Calculated properties

When monoclinic Y₆Se₅ in #12 is calculated with r2SCAN+rVV10, the spectral width of the indefinite-permittivity range is 0.00 eV and the average imaginary part of the interband relative permittivity (800–2500 nm) is 37. When orthorhombic NaRbGeO₃ in #33 is calculated with DFT (r2SCAN), the energy spacing of the two uppermost valence bands is 0.00 eV. We ran DFT (r2SCAN) on Ba2Ag2NiO2Se2 in I4/mmm and found that its effective mass of electrons is 0.96 m0. We ran r2SCAN+rVV10 on hexagonal In₂Te₃ in #169 and found that its effective mass of electrons is 0.69 m0. As measured, In2Te3 (α, cubic, F-43m) has an electron mass of 0.7 m_e. We ran DFT (r2SCAN) on orthorhombic IrNi₂Mg in #65 and found that its second-order elastic constant C44 is 150 GPa, its second-order elastic constant C55 is 64.9 GPa and its second-order elastic constant C66 is 149 GPa. When La2TiN3H in Immm is calculated with r2SCAN shifted to the HSE06 gap, the theoretical blueshift of the absorption onset from the bandgap is 0.01 eV, the photon energy at which the direct absorption coefficient reaches 10 μm⁻¹ is 1.95 eV, the 589 nm absorption coefficient due to k-conserving transitions is 13 per μm and the theoretical maximum power conversion efficiency of a 0.5 μm thick solar cell from direct absorption is 25.0 %. When rhombohedral ZrCe₃Rb₃S₈ in #166 is calculated with r2SCAN+rVV10 shifted to the HSE06 gap, the n(0) is 2.04, the ε_inf is 4.16, the n(589 nm) is 2.11, the long-wavelength Δn is 0.140, the birefringence Δn at 589 nm is 0.175 and the photon energy at which the direct absorption coefficient reaches 1 μm⁻¹ is 2.66 eV. We ran r2SCAN+rVV10 on triclinic C₂H₈Fe₂N₈O₇S₄ in #2 and found that its mean Bader effective charge QB of Fe is 1.10 e, its mean Bader effective charge QB of C is 1.11 e, its mean Bader effective charge QB of O is -0.83 e, its mean Bader effective charge QB of N is -0.63 e, its mean Bader effective charge QB of H is 0.49 e and its mean Bader effective charge QB of S is 0.61 e. We ran DFT (r2SCAN) on orthorhombic Sn₄Pt₂SrBa in #38 and found that its main component Vzz of the EFG tensor at Ba is -9.43 ×10²¹ V/m², its Ba quadrupolar asymmetry parameter ηQ is 0.91, its magnitude of CQ(Ba) is 53.8 MHz, its highest NQR transition frequency for Ba is 30.4 MHz, its main component Vzz of the EFG tensor at Sr is -4.32 ×10²¹ V/m² and its Sr quadrupolar asymmetry parameter ηQ is 0.97. We ran DFT (r2SCAN) on MoPdAu in I4mm and found that its main component Vzz of the EFG tensor at Mo is 2.28 ×10²¹ V/m², its Mo quadrupolar asymmetry parameter ηQ is 0.00, its magnitude of CQ(Mo) is 1.21 MHz, its highest NQR transition frequency for Mo is 0.364 MHz, its main component Vzz of the EFG tensor at Pd is 1.08 ×10²¹ V/m² and its Pd quadrupolar asymmetry parameter ηQ is 0.00. When monoclinic Sr₂TiO₉As₂ in #9 is calculated with DFT (r2SCAN), the bulk modulus (K) is 92.8 GPa. We ran r2SCAN+rVV10 shifted to the HSE06 gap on monoclinic C₁₆H₁₂N₈PdPtS₄ in #12 and found that its theoretical blueshift of the absorption onset from the bandgap is 0.06 eV, its photon energy at which the direct absorption coefficient reaches 10 μm⁻¹ is 2.47 eV, its 589 nm absorption coefficient due to k-conserving transitions is 0.00 per μm and its theoretical maximum power conversion efficiency of a 0.5 μm thick solar cell from direct absorption is 14.2 %. When orthorhombic Pd₂Mg₄Y₅ in #55 is calculated with DFT (r2SCAN), the main component Vzz of the EFG tensor at Pd is 9.80 ×10²¹ V/m², the Pd quadrupolar asymmetry parameter ηQ is 0.71, the magnitude of CQ(Pd) is 156 MHz and the highest NQR transition frequency for Pd is 43.4 MHz. When rhombohedral Mn₈Ca₅O₁₃ in #160 is calculated with r2SCAN+U, the shortest Mn–O distance is 2.25 Å and the shortest Ca–O distance is 2.34 Å. We ran r2SCAN+rVV10 on triclinic C₁₂H₁₃N₃O₃ in #2 and found that its second-order elastic constant C44 is 5.4 GPa, its second-order elastic constant C55 is 4.0 GPa, its second-order elastic constant C66 is 1.7 GPa, its second-order elastic constant C14 is 0.6 GPa, its second-order elastic constant C15 is -1.2 GPa and its second-order elastic constant C16 is -1.1 GPa. When tetragonal Sn₃Pd₁₂Te in #123 is calculated with DFT (r2SCAN), the Pd–Pd nearest-neighbor distance is 2.81 Å, the shortest Pd–Sn distance is 2.82 Å and the shortest Pd–Te distance is 2.84 Å. When orthorhombic C₄H₄N₆S₄Zn in #19 is calculated with r2SCAN+rVV10, the E_form is -0.02 eV atom⁻¹. We ran DFT (r2SCAN) on tetragonal PdNi₂Y₅ in #140 and found that its D(EF) is 0.90 per eV per atom. When delafossite CuYO₂ in #166 is calculated with r2SCAN shifted to the HSE06 gap, the n(0) is 2.05, the ε_inf is 4.21, the n(589 nm) is 2.13, the long-wavelength Δn is 0.143, the birefringence Δn at 589 nm is 0.183 and the Abbe number is 17. When Mn₂CaO₄ marokite is calculated with r2SCAN+U shifted to the HSE06 gap, the photon energy at which the direct absorption coefficient reaches 1 μm⁻¹ is 3.69 eV, the theoretical blueshift of the absorption onset from the bandgap is 0.04 eV, the photon energy at which the direct absorption coefficient reaches 10 μm⁻¹ is 3.93 eV, the 589 nm absorption coefficient due to k-conserving transitions is 0.00 per μm and the theoretical maximum power conversion efficiency of a 0.5 μm thick solar cell from direct absorption is 0.6 %. When Pd4CuAl5 in P4/mmm is calculated with DFT (r2SCAN), the second-order elastic constant C11 is 202 GPa, the second-order elastic constant C12 is 145 GPa, the second-order elastic constant C13 is 142 GPa, the second-order elastic constant C33 is 215 GPa, the second-order elastic constant C44 is 94.7 GPa and the second-order elastic constant C66 is 93.7 GPa. When ZnSn2O5 in Cmcm is calculated with DFT (r2SCAN), the effective mass of electrons is 0.26 m0. We ran DFT (r2SCAN) on CeCo9Si4 in I4/mcm and found that its mean atomic volume is 12.2 Å3/atom. We ran r2SCAN shifted to the HSE06 gap on tetragonal Ca₈Sb₄H₂O in #139 and found that its index of refraction at 589 nm for light polarized perpendicular to the c-axis is 3.43 and its refractive index for 589 nm light polarised parallel to the c-axis is 3.30.